DFT results

Crystal; Space group; Case; Method; Remark; Result
hafnium zirconium oxide (HfZrO4); Pc, monoclinic; La-Sr pair (La_Zr–Sr_Hf), polar orthorhombic phase, Hf and Zr in alternate (001) planes, charge 0, spin 1/2, about C1 symmetry, nucleus: Zr with 7 O at 2.11 to 2.19 Å, 2.14 Å from the atom with the most spin; HSE06 hybrid DFT; the defect's images may have set the spin's place; "quadrupole interaction constant eQV_zz/h for zirconium-91 10.0 MHz; electric field gradient asymmetry parameter 0.55; atomic spin population (Voronoi partitioning) -0.007 electrons; s-orbital spin population in the atom's PAW sphere -0.002 electrons; spin-up minus spin-down p occupation in the atom's PAW sphere -0.001 electrons; Nd↑ − Nd↓ in the atom's PAW sphere -0.005 electrons"
monoclinic O2Zr; P21/c, monoclinic; Cl-O pair (Cl_O–O_i), charge -2, spin 1/2, on the O site with 3 Zr at a mean 2.09 Å, about C1 symmetry, nucleus: Zr with 7 O at 2.05 to 2.28 Å, 5.63 Å from the atom with the most spin; PBEsol on HSE06 geometries; not checked against measurements; quadrupole interaction constant eQV_zz/h for zirconium-91 -23.9 MHz
zircon-type O4SiZr; -; F-N pair (F_O–N_O), charge -1, spin 1/2, about Cs symmetry, nucleus: Zr with 7 O at 2.15 to 2.32 Å and 1 F at 2.26 Å, with the most spin; r2SCAN on HSE06 geometries; "not checked against measurements; this charge is never the stable one"; quadrupole interaction constant eQV_zz/h for zirconium-91 -41.9 MHz
monoclinic HfO2; -; W-Zr pair (W_Hf–Zr_Hf), charge 0, spin 1, about C1 symmetry, nucleus: Zr with 7 O at 2.04 to 2.27 Å, part of the defect, 3.91 Å from the atom with the most spin; DD-PBE0 on HSE06 geometries; not checked against measurements; quadrupole interaction constant eQV_zz/h for zirconium-91 -26.5 MHz
wurtzite AlN; -; Ga-Zr pair (Ga_Al–Zr_Al), charge 0, spin 1/2, about Cs symmetry, nucleus: Zr with 5 N at 2.06 to 2.72 Å, part of the defect and with the most spin; DD-PBE0 on HSE06 geometries; not checked against measurements; quadrupole interaction constant eQV_zz/h for zirconium-91 -21.3 MHz